First-principles data

Task: estimate the GGA-PBEsol result for orthorhombic intermetallic MnFe2Co2 (Fmmm, no. 69) (+2.25% biaxial strain in the (001) plane, other dimensions held).
Answer: net moment 2.1 μB/atom

Task: estimate the GGA-PBE result for tetragonal strontium calcium vanadium oxide (SrCaVO4) (I4mm, no. 107) (+4.5% shear strain between [001] and [110]).
Answer: net moment 0.1 μB/atom

Q: What does GGA-PBE give for tetragonal calcium iron tantalum oxide (Ca2FeTaO6) (P4/mmm, no. 123)?
A: The net moment is 0.3 μB/atom.

Q: What does GGA-PBEsol give for monoclinic Co2GeSi (P2_1/m, no. 11)?
A: The net moment is 0.1 μB/atom.

Task: estimate the LDA result for cubic manganese cobalt sulfide (MnCoS) (F-43m, no. 216) (at 6 GPa).
Answer: net moment 1.3 μB/atom

Task: estimate the r²SCAN result for MnCoNi6 (C2/m).
Answer: net moment 1.2 μB/atom

Task: estimate the LDA result for tetragonal NiLa2SiO6 (P4/mmm, no. 123).
Answer: net moment 0.1 μB/atom

Q: What does r²SCAN give for tetragonal TiCrCN (P4/mmm, no. 123) (-3% uniaxial strain along [100], other dimensions held) (remark: not the ground state)?
A: The net moment is 0.7 μB/atom.

Task: estimate the PBE+U result for rhombohedral intermetallic GdNi3Al9 (R32, no. 155).
Answer: net moment 0.0 μB/atom

Q: What does PBE+U give for monoclinic strontium scandium vanadium oxide (Sr3ScVO6) (C2/c, no. 15)?
A: The net moment is 0.2 μB/atom.

Task: estimate the r²SCAN+rVV10 result for Hf2WVO8 (Cmmm).
Answer: net moment 0.3 μB/atom

Q: What does LDA give for Ba3Cr2O8 (R-3m)?
A: The net moment is 0.2 μB/atom.

Task: estimate the GGA-PBEsol result for La2FeCoO6 (P-1) (+1.5% uniaxial strain along [100]).
Answer: net moment 0.5 μB/atom

Q: What does LDA give for tetragonal lanthanum scandium iron oxide (La2ScFeO6) (P4/mmm, no. 123)?
A: The net moment is 0.2 μB/atom.

Q: What does r²SCAN give for V2MnFe (P4/mmm) (remark: doubtful)?
A: The net moment is 0.2 μB/atom.

Task: estimate the PBE+U result for trigonal cobalt zinc oxide (CoZnO2) (P3m1, no. 156) (remark: not the ground state).
Answer: net moment 0.8 μB/atom